Relaxed structures from a DFT study of these cases:
- the reaction Zr(SCH3)3* + F* + CH3SH(g) → Zr(SCH3)4* + HF(g) at a top Zr atom (originally bonded to 6 F; already out on the surface, 6.4 Å from its lattice site) on fluorinated monoclinic ZrO2(-111), with 18.0 F per nm²
- the reaction Zr(SCH3)4* → Zr vacancy + Zr(SCH3)4(g) at a top Zr atom (originally bonded to 6 F; already out on the surface, 6.4 Å from its lattice site) on fluorinated monoclinic ZrO2(-111), with 18.0 F per nm²
- the reaction Zr* + 4 F* → Zr vacancy + ZrF4(g) at a top Zr atom (originally bonded to 6 F; already out on the surface, 6.4 Å from its lattice site) on fluorinated monoclinic ZrO2(-111), with 18.0 F per nm²
- the reaction Zr* + 4 F* + 4 CH3SH(g) → Zr vacancy + Zr(SCH3)4(g) + 4 HF(g) at a top Zr atom (originally bonded to 6 F; already out on the surface, 6.4 Å from its lattice site) on fluorinated monoclinic ZrO2(-111), with 18.0 F per nm²
- a top Zr atom (originally bonded to 6 F; already out on the surface, 6.4 Å from its lattice site) carrying 3 SCH3 (the surface has 3 F fewer) on fluorinated monoclinic ZrO2(-111), with 18.0 F per nm²
- a top Zr atom (originally bonded to 6 F; already out on the surface, 6.4 Å from its lattice site) carrying 4 SCH3 (the surface has 4 F fewer) on fluorinated monoclinic ZrO2(-111), with 18.0 F per nm²

They can include metastable forms and reference structures, such as a clean host or a free molecule. Learned potentials proposed many of the starting structures, and made any amorphous part.

A slab (C4F44H12O48S4Zr36), relaxed in r2SCAN+rVV10 with the first 48 atoms held:
148
Lattice="11.9703 0 0 -4.9808 11.1149 0 0 0 30" pbc="T T F"
F 9.416 1.998 6.005
F 3.769 5.708 6.004
F -1.879 9.416 6
F 6.556 1.361 6.582
F 0.907 5.067 6.582
F 7.224 8.771 6.582
F 2.499 2.951 6.812
F 8.819 6.657 6.812
F 3.168 10.36 6.813
F -0.054 2.424 6.918
F 6.268 6.127 6.92
F 0.618 9.832 6.919
F 1.662 0.015 7.116
F 7.983 3.722 7.116
F 2.332 7.427 7.116
F 10.669 0.321 7.457
F 5.018 4.027 7.457
F -0.633 7.733 7.457
Zr 9.733 2.516 7.792
Zr 4.082 6.221 7.793
Zr -1.568 9.925 7.79
O 4.276 0.652 7.855
O -1.375 4.358 7.854
O 4.945 8.062 7.856
Zr 6.382 0.217 8.083
Zr 0.73 3.923 8.081
Zr 7.05 7.628 8.082
Zr 3.832 2.529 8.253
Zr -1.818 6.235 8.253
Zr 4.502 9.94 8.254
F 8.421 0.907 8.529
F 2.77 4.612 8.528
F -2.88 8.319 8.529
Zr 0.496 0.382 8.725
Zr 6.815 4.087 8.724
Zr 1.165 7.793 8.724
F 1.828 2.098 8.913
F 8.149 5.802 8.914
F 2.499 9.507 8.915
O 5.924 2.207 8.965
O 0.273 5.912 8.964
O 6.593 9.617 8.966
O -0.662 2.122 9.224
O 5.658 5.827 9.225
O 0.008 9.533 9.225
O 8.57 3.279 9.473
O 2.92 6.984 9.473
O -2.73 10.69 9.473
O 3.827 2.959 10.212
O -1.79 6.631 10.195
O 4.517 10.38 10.201
O 6.62 0.238 10.515
O 0.995 3.907 10.543
O 7.339 7.671 10.507
O 0.241 0.287 10.811
O 6.534 4.004 10.843
O 0.901 7.712 10.84
Zr -0.058 5.695 11.137
Zr 5.502 2.044 11.156
Zr 6.195 9.448 11.158
Zr 6.052 6.075 11.334
O 4.928 7.873 11.279
Zr 0.405 9.769 11.347
O 4.222 0.46 11.37
Zr -0.316 2.295 11.351
O 9.659 1.748 11.51
Zr 8.594 3.576 11.531
O -1.352 4.118 11.488
Zr 2.968 7.242 11.535
Zr -2.699 10.966 11.523
O 4.093 5.434 11.569
O -1.575 9.167 11.611
Zr 8.419 0.163 11.743
Zr -2.869 7.554 11.703
Zr 2.786 3.869 11.814
O 8.129 5.648 12
O 1.769 1.922 12.11
O 2.484 9.336 12.051
O 7.249 1.96 12.344
O 1.704 5.675 12.341
O -3.982 9.405 12.369
O -1.143 6.64 12.629
O 5.201 10.384 12.709
O 4.435 2.908 12.758
O -0.405 1.575 13.4
O 6.123 6.39 13.384
O 0.55 10.181 13.401
O 8.616 3.75 13.584
O 3.378 7.521 13.59
O -2.437 11.075 13.848
O 8.128 0.127 13.919
O -3.189 7.354 13.865
F 0.861 7.647 13.917
O 2.285 3.686 13.995
Zr 1.366 1.789 14.242
Zr 7.811 5.489 14.205
Zr 2.319 9.263 14.184
F 6.261 3.894 14.272
F 0.043 5.1 14.278
Zr 7.64 2.151 14.505
F 6.454 8.725 14.544
Zr 10.29 0.192 14.601
Zr -1.111 6.922 14.594
Zr -3.463 9.268 14.561
F 5.553 1.469 14.676
Zr 4.274 3.454 14.807
Zr 1.939 5.82 14.813
O 4.022 5.42 14.878
O -1.424 8.913 14.897
Zr 4.975 7.243 15.002
Zr -0.618 10.812 15.004
O 9.546 1.921 15.068
F -4.575 10.987 15.082
F 4.228 9.389 15.161
F 3.199 1.714 15.46
F -2.421 5.648 15.461
F 6.745 6.182 15.781
F 2.588 7.606 15.793
F 1.204 9.955 15.787
F 7.976 3.724 16.021
F 0.269 6.687 16.061
F 7.491 1.363 16.399
S 0.134 2.525 16.365
F 2.099 4.799 16.422
F -3.659 8.831 16.407
F 5.012 3.286 16.569
F 4.956 7.42 16.896
F -1.05 10.788 16.861
Zr 9.344 2.452 17.216
S 10.333 0.032 17.294
H 3.081 10.28 17.469
H 1.444 0.988 17.728
C 1.231 2.056 17.748
H 2.147 2.637 17.694
H 4.314 9.086 17.958
C 4.017 10.128 18.001
S -1.565 4.406 18.238
H 8.185 5.401 18.289
H 5.888 1.917 18.369
H 6.633 0.344 18.726
H 0.7 2.307 18.664
C 9.057 5.414 18.942
H -2.547 6.435 19.036
H 3.904 10.458 19.032
C 6.502 1.365 19.076
S 8.102 2.211 19.296
H 8.775 5.021 19.917
H 6.017 1.351 20.051

A slab (C4F44H12O48S4Zr36), relaxed in r2SCAN+rVV10 with the first 48 atoms held:
148
Lattice="11.9703 0 0 -4.9808 11.1149 0 0 0 30" pbc="T T F"
F 9.416 1.998 6.005
F 3.769 5.708 6.004
F -1.879 9.416 6
F 6.556 1.361 6.582
F 0.907 5.067 6.582
F 7.224 8.771 6.582
F 2.499 2.951 6.812
F 8.819 6.657 6.812
F 3.168 10.36 6.813
F -0.054 2.424 6.918
F 6.268 6.127 6.92
F 0.618 9.832 6.919
F 1.662 0.015 7.116
F 7.983 3.722 7.116
F 2.332 7.427 7.116
F 10.669 0.321 7.457
F 5.018 4.027 7.457
F -0.633 7.733 7.457
Zr 9.733 2.516 7.792
Zr 4.082 6.221 7.793
Zr -1.568 9.925 7.79
O 4.276 0.652 7.855
O -1.375 4.358 7.854
O 4.945 8.062 7.856
Zr 6.382 0.217 8.083
Zr 0.73 3.923 8.081
Zr 7.05 7.628 8.082
Zr 3.832 2.529 8.253
Zr -1.818 6.235 8.253
Zr 4.502 9.94 8.254
F 8.421 0.907 8.529
F 2.77 4.612 8.528
F -2.88 8.319 8.529
Zr 0.496 0.382 8.725
Zr 6.815 4.087 8.724
Zr 1.165 7.793 8.724
F 1.828 2.098 8.913
F 8.149 5.802 8.914
F 2.499 9.507 8.915
O 5.924 2.207 8.965
O 0.273 5.912 8.964
O 6.593 9.617 8.966
O -0.662 2.122 9.224
O 5.658 5.827 9.225
O 0.008 9.533 9.225
O 8.57 3.279 9.473
O 2.92 6.984 9.473
O -2.73 10.69 9.473
O 3.827 2.96 10.212
O -1.79 6.631 10.195
O 4.517 10.38 10.201
O 6.62 0.237 10.515
O 0.994 3.907 10.543
O 7.338 7.671 10.506
O 0.241 0.287 10.811
O 6.534 4.004 10.843
O 0.901 7.713 10.84
Zr -0.059 5.695 11.137
Zr 5.502 2.044 11.156
Zr 6.196 9.448 11.157
Zr -0.316 2.295 11.35
Zr 6.052 6.075 11.334
O 4.929 7.873 11.281
Zr 0.405 9.769 11.347
O 4.222 0.46 11.37
O 9.659 1.747 11.51
Zr 8.594 3.576 11.531
O -1.353 4.118 11.488
Zr 2.968 7.242 11.535
Zr -2.699 10.966 11.524
O 4.093 5.435 11.569
O -1.575 9.168 11.611
Zr 8.419 0.163 11.744
Zr -2.869 7.554 11.703
Zr 2.787 3.87 11.814
O 8.129 5.649 12
O 1.769 1.922 12.11
O 2.485 9.336 12.051
O 7.249 1.96 12.344
O 1.704 5.675 12.34
O -3.982 9.405 12.369
O -1.144 6.641 12.629
O 5.202 10.384 12.709
O 4.436 2.908 12.758
O -0.405 1.575 13.398
O 6.124 6.391 13.384
O 0.55 10.182 13.401
O 8.615 3.75 13.584
O 3.375 7.518 13.591
O -2.436 11.075 13.847
O 8.127 0.127 13.919
O -3.189 7.355 13.867
F 0.86 7.649 13.916
O 2.285 3.686 13.994
Zr 1.366 1.79 14.24
Zr 7.812 5.489 14.206
Zr 2.318 9.263 14.184
F 6.261 3.895 14.276
F 0.045 5.102 14.276
Zr 7.64 2.151 14.505
F 6.454 8.728 14.545
Zr 10.29 0.191 14.599
Zr -1.111 6.923 14.595
Zr -3.463 9.269 14.562
F 5.553 1.47 14.678
Zr 4.273 3.454 14.808
Zr 1.941 5.823 14.81
O 4.023 5.42 14.879
O -1.424 8.914 14.899
Zr 4.976 7.243 15.001
Zr -0.618 10.813 15.004
O 9.547 1.92 15.066
F -4.574 10.991 15.083
F 4.227 9.388 15.16
F 3.197 1.714 15.46
F -2.417 5.644 15.459
F 6.747 6.184 15.781
F 2.585 7.609 15.793
F 1.204 9.957 15.787
F 7.98 3.725 16.022
F 0.269 6.688 16.061
F 7.493 1.364 16.4
S 0.131 2.531 16.363
F 2.099 4.802 16.42
F -3.661 8.835 16.407
F 5.006 3.286 16.572
F 4.955 7.419 16.895
F -1.046 10.791 16.862
Zr 9.347 2.454 17.214
S 10.332 0.031 17.292
H 3.082 10.271 17.461
H 1.422 0.993 17.741
C 1.226 2.065 17.747
H 2.152 2.631 17.681
H 4.317 9.086 17.966
C 4.016 10.127 18
S -1.547 4.39 18.258
H 5.879 1.944 18.394
H 8.241 5.455 18.404
H 6.629 0.361 18.687
H 0.703 2.338 18.661
C 9.115 5.386 19.05
H 3.896 10.464 19.027
C 6.503 1.369 19.074
H -2.449 6.381 19.221
S 8.107 2.208 19.295
H 8.827 4.927 19.994
H 6.034 1.323 20.055

A slab (C4F44H12O48S4Zr36), relaxed in r2SCAN+rVV10 with the first 48 atoms held:
148
Lattice="11.9703 0 0 -4.9808 11.1149 0 0 0 30" pbc="T T F"
F 9.416 1.998 6.005
F 3.769 5.708 6.004
F -1.879 9.416 6
F 6.556 1.361 6.582
F 0.907 5.067 6.582
F 7.224 8.771 6.582
F 2.499 2.951 6.812
F 8.819 6.657 6.812
F 3.168 10.36 6.813
F -0.054 2.424 6.918
F 6.268 6.127 6.92
F 0.618 9.832 6.919
F 1.662 0.015 7.116
F 7.983 3.722 7.116
F 2.332 7.427 7.116
F 10.669 0.321 7.457
F 5.018 4.027 7.457
F -0.633 7.733 7.457
Zr 9.733 2.516 7.792
Zr 4.082 6.221 7.793
Zr -1.568 9.925 7.79
O 4.276 0.652 7.855
O -1.375 4.358 7.854
O 4.945 8.062 7.856
Zr 6.382 0.217 8.083
Zr 0.73 3.923 8.081
Zr 7.05 7.628 8.082
Zr 3.832 2.529 8.253
Zr -1.818 6.235 8.253
Zr 4.502 9.94 8.254
F 8.421 0.907 8.529
F 2.77 4.612 8.528
F -2.88 8.319 8.529
Zr 0.496 0.382 8.725
Zr 6.815 4.087 8.724
Zr 1.165 7.793 8.724
F 1.828 2.098 8.913
F 8.149 5.802 8.914
F 2.499 9.507 8.915
O 5.924 2.207 8.965
O 0.273 5.912 8.964
O 6.593 9.617 8.966
O -0.662 2.122 9.224
O 5.658 5.827 9.225
O 0.008 9.533 9.225
O 8.57 3.279 9.473
O 2.92 6.984 9.473
O -2.73 10.69 9.473
O 3.833 2.976 10.209
O -1.796 6.632 10.194
O 4.515 10.373 10.208
O 6.631 0.233 10.513
O 0.991 3.915 10.531
O 7.338 7.676 10.514
O 0.237 0.282 10.815
O 6.534 4.004 10.844
O 0.904 7.716 10.834
Zr -0.066 5.696 11.123
Zr 5.5 2.041 11.155
Zr 6.213 9.446 11.168
O 4.22 0.462 11.323
Zr -0.318 2.297 11.346
Zr 6.054 6.08 11.329
O 4.924 7.88 11.287
Zr 0.393 9.771 11.321
O 9.657 1.742 11.526
Zr 8.591 3.575 11.535
O -1.355 4.112 11.484
Zr 2.968 7.248 11.538
Zr -2.708 10.959 11.532
O 4.098 5.443 11.584
O -1.571 9.165 11.581
Zr 8.416 0.154 11.748
Zr -2.875 7.572 11.732
Zr 2.785 3.873 11.806
O 8.123 5.648 12.005
O 1.758 1.947 12.089
O 2.454 9.337 12.093
O 1.707 5.679 12.331
O 7.245 1.953 12.352
O -3.972 9.4 12.404
O -1.152 6.621 12.614
O 5.196 10.37 12.718
O 4.434 2.897 12.761
O -0.385 1.56 13.4
O 6.133 6.434 13.377
O 0.502 10.235 13.39
O 8.613 3.751 13.59
O 3.353 7.525 13.616
O 2.593 0.009 13.727
O 8.111 0.113 13.932
O -3.182 7.358 13.877
F 0.853 7.652 13.884
O 2.299 3.69 13.994
Zr 1.397 1.783 14.218
Zr 7.814 5.501 14.203
Zr 2.282 9.272 14.215
F 6.265 3.895 14.26
F 0.066 5.088 14.256
Zr 7.645 2.144 14.509
Zr 10.315 0.179 14.584
Zr -1.116 6.874 14.574
F 6.495 8.756 14.638
F 5.559 1.462 14.717
Zr -3.393 9.256 14.748
Zr 4.284 3.478 14.802
Zr 1.949 5.849 14.792
O -1.334 8.868 14.758
O 4.024 5.443 14.87
Zr -0.671 10.82 14.915
Zr 4.995 7.262 14.978
O 9.559 1.905 15.052
F -4.538 10.983 15.061
F 4.218 9.386 15.151
F -2.426 5.6 15.449
F 3.238 1.72 15.466
F 6.694 6.114 15.772
F 2.501 7.69 15.796
F 1.052 10.007 15.831
F 7.975 3.681 16.04
F 0.261 6.673 16.047
F -2.252 10.533 16.235
S 0.148 2.533 16.346
F 7.528 1.321 16.404
F 2.112 4.838 16.411
F -3.574 8.291 16.384
F 5.008 3.298 16.574
F 4.92 7.4 16.875
Zr 9.379 2.433 17.198
S 10.386 0.012 17.28
H 3.134 10.263 17.466
H 2.166 2.703 17.659
H 1.423 1.075 17.81
C 1.237 2.146 17.758
H 4.364 9.069 17.958
C 4.072 10.112 17.997
S -1.567 4.408 18.218
H 8.158 5.347 18.217
H 5.95 1.889 18.38
H 0.718 2.48 18.654
H 6.696 0.315 18.751
C 9.024 5.407 18.875
H -2.606 6.44 18.929
H 3.96 10.448 19.027
C 6.563 1.339 19.092
S 8.163 2.186 19.302
H 8.747 5.045 19.863
H 6.078 1.333 20.066

A slab (C4F44H12O48S4Zr36), relaxed in r2SCAN+rVV10 with the first 48 atoms held:
148
Lattice="11.9703 0 0 -4.9808 11.1149 0 0 0 30" pbc="T T F"
F 9.416 1.998 6.005
F 3.769 5.708 6.004
F -1.879 9.416 6
F 6.556 1.361 6.582
F 0.907 5.067 6.582
F 7.224 8.771 6.582
F 2.499 2.951 6.812
F 8.819 6.657 6.812
F 3.168 10.36 6.813
F -0.054 2.424 6.918
F 6.268 6.127 6.92
F 0.618 9.832 6.919
F 1.662 0.015 7.116
F 7.983 3.722 7.116
F 2.332 7.427 7.116
F 10.669 0.321 7.457
F 5.018 4.027 7.457
F -0.633 7.733 7.457
Zr 9.733 2.516 7.792
Zr 4.082 6.221 7.793
Zr -1.568 9.925 7.79
O 4.276 0.652 7.855
O -1.375 4.358 7.854
O 4.945 8.062 7.856
Zr 6.382 0.217 8.083
Zr 0.73 3.923 8.081
Zr 7.05 7.628 8.082
Zr 3.832 2.529 8.253
Zr -1.818 6.235 8.253
Zr 4.502 9.94 8.254
F 8.421 0.907 8.529
F 2.77 4.612 8.528
F -2.88 8.319 8.529
Zr 0.496 0.382 8.725
Zr 6.815 4.087 8.724
Zr 1.165 7.793 8.724
F 1.828 2.098 8.913
F 8.149 5.802 8.914
F 2.499 9.507 8.915
O 5.924 2.207 8.965
O 0.273 5.912 8.964
O 6.593 9.617 8.966
O -0.662 2.122 9.224
O 5.658 5.827 9.225
O 0.008 9.533 9.225
O 8.57 3.279 9.473
O 2.92 6.984 9.473
O -2.73 10.69 9.473
O 3.826 2.964 10.214
O -1.797 6.616 10.2
O 4.526 10.388 10.19
O 6.623 0.244 10.504
O 0.984 3.914 10.545
O 7.346 7.661 10.504
O 0.236 0.283 10.821
O 6.541 4.008 10.837
O 0.896 7.705 10.844
Zr -0.065 5.699 11.137
Zr 6.228 9.432 11.141
Zr 5.495 2.047 11.153
O 4.224 0.466 11.347
Zr 6.04 6.081 11.313
O 4.927 7.881 11.255
Zr -0.317 2.301 11.35
Zr 0.39 9.78 11.367
O 9.652 1.745 11.53
Zr 8.588 3.567 11.539
O -1.367 4.112 11.508
O 4.085 5.445 11.538
Zr 2.964 7.246 11.527
Zr -2.699 10.948 11.546
O -1.57 9.153 11.58
Zr 8.399 0.156 11.695
Zr -2.858 7.57 11.727
Zr 2.797 3.879 11.817
O 8.119 5.634 12.01
O 2.465 9.345 12.032
O 1.76 1.936 12.084
O 7.25 1.97 12.34
O 1.709 5.667 12.346
O -3.98 9.38 12.381
O -1.145 6.621 12.642
O 5.182 10.363 12.67
O 4.504 2.967 12.759
O -0.426 1.609 13.424
O 6.077 6.391 13.366
O 0.522 10.194 13.426
O 3.372 7.533 13.57
O 8.565 3.735 13.676
O -2.4 11.094 13.716
O 8.125 0.133 13.888
O -3.179 7.353 13.861
F 0.867 7.598 13.937
O 2.313 3.659 13.978
Zr 7.767 5.562 14.144
Zr 1.432 1.715 14.176
Zr 2.282 9.244 14.157
F 0.044 5.04 14.275
Zr 10.296 0.138 14.494
Zr 7.658 2.096 14.493
F 6.352 3.869 14.616
Zr -1.13 6.839 14.621
F 6.43 8.742 14.559
F 5.584 1.457 14.68
Zr -3.425 9.252 14.731
Zr 4.284 3.445 14.824
O 4.035 5.416 14.842
Zr 1.95 5.789 14.78
O -1.356 8.816 14.888
Zr 4.936 7.262 15.049
F -4.605 10.977 14.953
F 4.172 9.403 15.146
O 9.503 1.816 15.234
Zr -0.647 10.761 15.162
F 3.224 1.707 15.408
F 9.472 5.559 15.466
F 6.682 6.134 15.769
F 2.667 7.51 15.803
F 1.188 9.755 15.789
F 0.277 6.624 16.068
F -2.518 10.537 16.159
F 8.26 8.271 16.345
S 0.39 2.511 16.435
F 2.134 4.799 16.407
F 5.472 11.012 16.555
F 4.766 3.379 16.679
F 4.729 0.229 16.941
F 5.014 7.592 16.919
S 7.512 1.924 17.097
Zr 10.013 1.898 17.409
H 2.427 2.788 17.681
H 1.824 1.106 17.809
C 1.55 2.158 17.806
H 5.49 1.639 18.326
S -1.602 4.109 18.382
C 6.416 2.166 18.521
H 5.085 9.621 18.632
H 3.425 10.245 18.551
H 1.037 2.428 18.727
H 6.235 3.227 18.652
H 8.163 4.852 19.032
C 4.327 10.193 19.161
H 6.948 1.744 19.372
S 9.931 0.757 19.541
C 9.004 4.408 19.562
H 8.696 3.486 20.051
H 4.093 9.71 20.107
H 9.365 5.109 20.312

A slab (C4F44H12O48S4Zr36), relaxed in r2SCAN+rVV10 with the first 48 atoms held:
148
Lattice="11.9703 0 0 -4.9808 11.1149 0 0 0 30" pbc="T T F"
F 9.416 1.998 6.005
F 3.769 5.708 6.004
F -1.879 9.416 6
F 6.556 1.361 6.582
F 0.907 5.067 6.582
F 7.224 8.771 6.582
F 2.499 2.951 6.812
F 8.819 6.657 6.812
F 3.168 10.36 6.813
F -0.054 2.424 6.918
F 6.268 6.127 6.92
F 0.618 9.832 6.919
F 1.662 0.015 7.116
F 7.983 3.722 7.116
F 2.332 7.427 7.116
F 10.669 0.321 7.457
F 5.018 4.027 7.457
F -0.633 7.733 7.457
Zr 9.733 2.516 7.792
Zr 4.082 6.221 7.793
Zr -1.568 9.925 7.79
O 4.276 0.652 7.855
O -1.375 4.358 7.854
O 4.945 8.062 7.856
Zr 6.382 0.217 8.083
Zr 0.73 3.923 8.081
Zr 7.05 7.628 8.082
Zr 3.832 2.529 8.253
Zr -1.818 6.235 8.253
Zr 4.502 9.94 8.254
F 8.421 0.907 8.529
F 2.77 4.612 8.528
F -2.88 8.319 8.529
Zr 0.496 0.382 8.725
Zr 6.815 4.087 8.724
Zr 1.165 7.793 8.724
F 1.828 2.098 8.913
F 8.149 5.802 8.914
F 2.499 9.507 8.915
O 5.924 2.207 8.965
O 0.273 5.912 8.964
O 6.593 9.617 8.966
O -0.662 2.122 9.224
O 5.658 5.827 9.225
O 0.008 9.533 9.225
O 8.57 3.279 9.473
O 2.92 6.984 9.473
O -2.73 10.69 9.473
O 3.855 2.984 10.2
O -1.811 6.658 10.211
O 4.535 10.398 10.191
O 6.678 0.248 10.533
O 1.011 3.948 10.543
O 7.346 7.625 10.579
O 0.224 0.305 10.83
O 6.556 4.011 10.829
O 0.9 7.711 10.832
Zr 5.55 2.024 11.144
O 4.238 0.461 11.215
Zr -0.126 5.748 11.156
Zr 6.233 9.434 11.158
Zr -0.255 2.362 11.3
O -1.403 4.149 11.313
O 4.915 7.862 11.254
Zr 0.379 9.79 11.327
Zr 6.055 6.066 11.382
Zr 8.612 3.558 11.495
Zr 2.983 7.265 11.492
O 9.759 1.754 11.639
O 4.084 5.439 11.647
O -1.56 9.151 11.611
Zr -2.694 10.989 11.552
Zr 8.466 0.167 11.753
Zr 2.8 3.815 11.792
Zr -2.841 7.57 11.825
O 2.452 9.315 12.038
O 1.741 1.921 12.095
O 8.114 5.564 12.136
O 7.342 2.007 12.359
O 1.679 5.696 12.359
O -3.967 9.404 12.363
O 4.479 2.836 12.693
O -1.143 6.577 12.72
O 5.133 10.258 12.678
F -0.182 2.787 13.381
O 6.101 6.503 13.426
O 0.496 10.274 13.374
O 2.718 0.068 13.625
F 8.902 3.71 13.674
O 3.279 7.464 13.66
O 8.115 0.053 13.894
O -3.212 7.469 13.938
O 2.47 3.77 13.961
F 0.778 7.669 14.058
Zr 2.176 9.305 14.119
O 0.146 0.188 14.209
Zr 1.43 1.749 14.347
O 6.496 3.894 14.274
Zr 7.756 5.515 14.262
Zr 2.126 5.794 14.44
Zr 7.59 2.058 14.616
F 6.278 8.89 14.616
Zr -3.555 9.531 14.627
Zr 4.577 3.423 14.709
Zr 5.228 10.899 14.701
Zr -1.204 7.096 14.788
O 5.703 1.497 14.921
F 9.744 1.739 14.854
F 0.205 5.351 14.855
O -1.487 9.091 14.941
Zr -0.66 10.966 15.044
O 4.102 5.389 15.056
Zr 4.942 7.229 15.11
F 3.33 1.817 15.328
F 3.941 9.242 15.32
F -2.435 5.563 15.376
F 6.742 6.323 15.831
F 1.08 9.793 15.751
F 0.75 2.552 15.936
F -2.938 11.07 15.917
F 2.367 7.086 15.967
F -3.807 8.641 16.308
F 7.775 0.749 16.359
F 5.717 10.754 16.545
H -1.555 3.56 16.622
F -0.547 7.107 16.59
S 8.006 3.556 16.748
F 4.927 7.584 16.975
C 9.694 3.186 17.345
S 4.633 3.319 17.315
H 9.834 2.115 17.482
H 2.675 9.504 17.622
S 4.472 0.153 17.709
H 5.938 5.288 17.91
H 0.457 9.024 17.889
Zr 6.628 1.583 17.991
H 4.181 5.555 18.042
C 4.992 4.854 18.218
H -1.288 9.073 18.217
H 9.812 3.701 18.296
H 4.313 9.753 18.251
C -0.338 9.579 18.375
C 3.267 9.641 18.523
H 3.151 8.766 19.158
H 5.037 4.587 19.271
H -0.132 9.682 19.438
F 6.61 2.681 19.542
S 2.737 11.103 19.472

A slab (C4F44H12O48S4Zr36), relaxed in r2SCAN+rVV10 with the first 48 atoms held:
148
Lattice="11.9703 0 0 -4.9808 11.1149 0 0 0 30" pbc="T T F"
F 9.416 1.998 6.005
F 3.769 5.708 6.004
F -1.879 9.416 6
F 6.556 1.361 6.582
F 0.907 5.067 6.582
F 7.224 8.771 6.582
F 2.499 2.951 6.812
F 8.819 6.657 6.812
F 3.168 10.36 6.813
F -0.054 2.424 6.918
F 6.268 6.127 6.92
F 0.618 9.832 6.919
F 1.662 0.015 7.116
F 7.983 3.722 7.116
F 2.332 7.427 7.116
F 10.669 0.321 7.457
F 5.018 4.027 7.457
F -0.633 7.733 7.457
Zr 9.733 2.516 7.792
Zr 4.082 6.221 7.793
Zr -1.568 9.925 7.79
O 4.276 0.652 7.855
O -1.375 4.358 7.854
O 4.945 8.062 7.856
Zr 6.382 0.217 8.083
Zr 0.73 3.923 8.081
Zr 7.05 7.628 8.082
Zr 3.832 2.529 8.253
Zr -1.818 6.235 8.253
Zr 4.502 9.94 8.254
F 8.421 0.907 8.529
F 2.77 4.612 8.528
F -2.88 8.319 8.529
Zr 0.496 0.382 8.725
Zr 6.815 4.087 8.724
Zr 1.165 7.793 8.724
F 1.828 2.098 8.913
F 8.149 5.802 8.914
F 2.499 9.507 8.915
O 5.924 2.207 8.965
O 0.273 5.912 8.964
O 6.593 9.617 8.966
O -0.662 2.122 9.224
O 5.658 5.827 9.225
O 0.008 9.533 9.225
O 8.57 3.279 9.473
O 2.92 6.984 9.473
O -2.73 10.69 9.473
O 3.852 2.974 10.192
O -1.817 6.653 10.213
O 4.533 10.387 10.196
O 6.677 0.238 10.532
O 1 3.951 10.524
O 7.349 7.625 10.598
O 0.224 0.301 10.829
O 6.554 4.008 10.83
O 0.9 7.711 10.834
Zr 5.557 2.016 11.131
O 4.242 0.464 11.238
Zr -0.132 5.75 11.151
Zr 6.238 9.433 11.162
Zr -0.266 2.361 11.289
O -1.404 4.148 11.328
O 4.92 7.863 11.27
Zr 0.382 9.783 11.337
Zr 6.053 6.063 11.402
Zr 8.608 3.554 11.499
Zr 2.984 7.268 11.495
O 9.756 1.748 11.627
O 4.075 5.441 11.63
O -1.571 9.154 11.597
Zr -2.691 10.987 11.551
Zr 8.47 0.154 11.763
Zr 2.787 3.826 11.764
Zr -2.844 7.566 11.838
O 1.725 1.929 12.079
O 2.464 9.308 12.05
O 8.108 5.555 12.151
O 7.347 1.989 12.345
O 1.672 5.691 12.353
O -3.964 9.414 12.383
O 4.476 2.879 12.657
O -1.141 6.582 12.718
O 5.163 10.28 12.688
F -0.214 2.738 13.392
O 0.483 10.205 13.376
O 6.069 6.461 13.451
O 2.711 0.129 13.639
F 8.897 3.681 13.677
O 3.284 7.441 13.662
O 8.114 0.025 13.907
O 2.454 3.752 13.93
O -3.239 7.448 13.944
F 0.787 7.632 14.073
Zr 2.157 9.286 14.14
O 6.49 3.865 14.248
O 0.169 0.164 14.32
Zr 1.428 1.764 14.322
Zr 7.74 5.496 14.284
Zr 2.125 5.779 14.433
Zr 7.558 2.037 14.599
Zr 4.571 3.367 14.648
F 6.247 8.858 14.646
Zr -3.553 9.505 14.639
O 5.636 1.449 14.702
Zr 5.224 10.864 14.725
Zr -1.202 7.09 14.787
O -1.497 9.074 14.84
F 9.706 1.699 14.893
F 0.215 5.334 14.886
O 4.07 5.327 15.099
Zr -0.683 10.965 15.07
Zr 4.902 7.184 15.173
F 3.291 1.875 15.425
F -2.415 5.552 15.356
F 3.924 9.22 15.36
F 1.061 9.815 15.775
F 6.72 6.311 15.853
F 2.415 7.092 15.949
F 0.785 2.534 15.955
F -2.782 10.969 15.97
F 7.553 0.857 16.348
F -3.826 8.628 16.32
H -1.534 3.635 16.544
F -0.532 7.173 16.578
F 5.643 10.751 16.594
F 5.142 3.204 16.658
S 8.036 3.644 16.708
F 4.879 7.491 17.045
C 9.726 3.274 17.284
H 9.845 2.204 17.429
S 4.604 0.139 17.693
H 2.885 1.851 17.931
Zr 6.457 1.944 17.98
H 9.861 3.793 18.23
H 2.345 9.985 18.178
H 4.099 10.275 18.298
H 2.313 0.225 18.372
C 3.139 0.927 18.445
H 4.353 4.889 18.445
H 6.049 5.412 18.357
C 3.158 10.274 18.842
C 5.271 5.024 19.011
H 3.377 1.132 19.486
S 7.874 0.82 19.574
H 3.209 9.567 19.666
S 5.799 3.44 19.757
H 5.101 5.727 19.823
